Simulation summary

- TaNi2Al, (110) film, about 13 Å thick: r²SCAN work function 4.5 eV
- Ca2Rh6B (space group Fm-3m), (111) surface, 14.0 Å film: BEEF-vdW work function 4.1 eV
- CoCu5Sn6 (space group R-3), (11-20) surface, 3.5 Å film: r²SCAN work function 4.4 eV
- ScTi3, (001) film, about 9 Å thick ({0001} on the underlying hexagonal axes): v2-sregTM work function 4.2 eV
- PdAu2 (space group R-3m, rhombohedral), (11-20)-oriented surface, film thickness 8.5 Å: PBEsol work function 5.1 eV
- Pt2AuZn6 (space group C2/m), (010) surface, 7.6 Å film: PBEsol work function 4.6 eV
- Co5NiGa6 (space group Cmmm, orthorhombic), (010)-oriented surface, film thickness 12.0 Å: PBEsol work function 4.9 eV
- Zr4N5 (space group C2/m), (001) surface, 20.4 Å film: r²SCAN+rVV10 work function 3.5 eV
- Mn2Fe2Co (space group R3m, rhombohedral), (11-20)-oriented surface, film thickness 3.6 Å: PBEsol (remark: doubtful) work function 4.3 eV
- VIrGa (space group P-62m, hexagonal), (10-10)-oriented surface, film thickness 6.2 Å: r²SCAN work function 4.6 eV
- RhPdAs (space group P4/nmm, tetragonal), (100)-oriented surface, film thickness 9.6 Å: HSE06 work function 4.8 eV
- Mo2Al (space group P-3m1), (10-11) surface, 11.0 Å film: LDA work function 4.2 eV
- Pb3S2Se (space group C2/c, monoclinic), (010)-oriented surface, film thickness 6.3 Å: GAM work function 4.2 eV
- RuPt8 (space group I4/mmm), (110) surface, 5.9 Å film: HSE06 work function 5.8 eV
- CaLa2Pt2PdSn3 (space group Amm2), (110) surface, 7.9 Å film: HISS work function 3.0 eV
- Co3AuSn2, (10-10) film, slab thickness of about 11 Å, surface indexed in the ordered cell: PBEsol work function 4.6 eV